With rev-vdW-DF2, we obtain for a sheet of Ge2SeTe (P21/m) (1 layer) a formation energy of -0.03 eV atom⁻¹.

Calculations on the (11-20) surface of Ga3PAsSb (P3m1) (8.1 Å film) with LDA (remark: doubtful: it includes the strain energy of another functional's geometry) yield a surface energy of 0.69 J/m2.

Calculations on Cd at the In position (Cd_In) (3-fold site) in AsIn₂N (#160) (doped with 25% cadmium, biaxially strained by -2% in the ordered crystal's own (0001) plane) with r2SCAN+SOC yield a density of states within about 0.4 eV of the Fermi energy of 0.252 states/eV per atom.

With PBE, we obtain for In at the Pt position (In_Pt) in H₄Li₂Pt (#139) (on 1 of 4 sublattice sites) (remark: doubtful: it includes the strain energy of another functional's geometry) a substitution energy E_sub of 3.13 eV.

Calculations on a neutral Li interstitial (Liᵢ) in LiNaNb₂O₆ (#146) (40-atom simulation cell) with BLYP (remark: doubtful) yield a net magnetic moment of the simulation cell (spin only) of 0.068 μ_B and a largest on-site spin moment of 0.006 μ_B.

Calculations on a neutral vacant In site (Va_In) in pyrochlore Ge₂In₂O₇ (44-atom simulation cell) with r2SCAN+rVV10 (remark: doubtful) yield a calculated largest spacing between adjacent energy levels near the Fermi level of 2.157 eV. In the lab, undoped Ge2In2O7 (C2/m) shows a band gap of 4.43 eV.

With PBEsol, we obtain for Sn at the Sb position (Sn_Sb) in trigonal Br₉Cs₃Sb₂ (#164) (on 1 of 4 sublattice sites) (remark: doubtful: the moment doesn't fit the electron count, so bands are partly filled on this k-mesh) a net magnetic moment of the simulation cell (spin only) of 0.778 μ_B and a largest on-site spin moment of 0.231 μ_B.

With PBEsol, we obtain for the (001) surface of OsSbSe (P21/c) (5.9 Å film) a mean nearest-neighbour distance of 2.445 Å, a slab thickness between the outermost nuclei of 3.945 Å and a minimum atomic pair distance r_min of 2.390 Å.